{"compound": "Ru5PdGa5Pb", "space_group": "C2", "system": "close pair", "method": "HSE06", "density of states within about 0.4 eV of the Fermi level [states/eV per atom]": 0.265}
{"compound": "KAlSe2", "space_group": "C2/c, #15", "method": "SCAN", "onset of strong absorption (10 per μm) [eV]": 4.309, "reflectance at 589 nm [%]": 12.96, "refractive index at 589 nm": 2.125, "extinction coefficient at 589 nm": 0.000, "refractive index at 193 nm": 2.509, "extinction coefficient at 193 nm": 1.603}
{"compound": "MoPt2Ag", "space_group": "P4/mmm, #123", "method": "PET-MAD-S 1.6 (machine-learned potential)", "volume [Å³/atom]": 16}
{"compound": "La2SnO", "system": "(001)-oriented film, around 9 Å in thickness, indices relative to the ordered structure's axes, outermost La exchanged for Lu", "method": "optB88-vdW", "calculated band gap [eV]": 0.0}
{"compound": "Ga3PAsSb", "space_group": "Cmc2_1, #36", "method": "PBEsol", "remark": "doubtful: the gap is so narrow that the bands may be inverted", "electron effective mass [m_e]": 0.05}
{"compound": "BaIrGe", "space_group": "P4/nmm", "system": "(100) surface, 6.3 Å film", "method": "HSE06", "remark": "doubtful: it includes the strain energy of another functional's geometry", "surface energy [J/m2]": 0.8}
{"compound": "ordered Mg0.5Zn0.5In2SiN4", "space_group": "Amm2, #38", "method": "r2SCAN", "density [g/cm³]": 5.788, "mean distance to the nearest neighbour [Å]": 1.900, "lattice constant a [Å]": 6.718, "lattice constant b [Å]": 6.718, "lattice constant c [Å]": 9.118, "mean distance from Mg to its 4 nearest neighbours [Å]": 2.120}
{"compound": "ZrMoHfTaC2N2", "space_group": "C2/m", "method": "HSE06", "density of states within about 0.4 eV of the Fermi level [states/eV per atom]": 0.237}
{"compound": "Mg2Pb5S7", "space_group": "C2/m, #12", "system": "neutral native S interstitial (S_i), 42-site supercell", "method": "r2SCAN", "largest shift of a host atom [Å]": 1.007}
{"compound": "InP", "space_group": "P4_2/mnm, #136", "system": "(001) facet, d_slab = 6.2 Å", "lab value": "bulk InP (zincblende, F-43m): band gap 1.41 eV (0 K)", "method": "HSE06", "calculated band gap [eV]": 1.1}
{"compound": "BaSr2Mn2Si4O14", "space_group": "C2", "method": "r2SCAN", "magnetic moment [μB/atom]": 0.3}
{"compound": "K2AgVSe4", "space_group": "Fddd, #70", "system": "(100) facet, d_slab = 4.4 Å", "method": "r2SCAN", "mean distance to the nearest neighbour [Å]": 2.629, "distance between the film's outermost nuclei [Å]": 4.584, "shortest distance between two atoms [Å]": 2.291}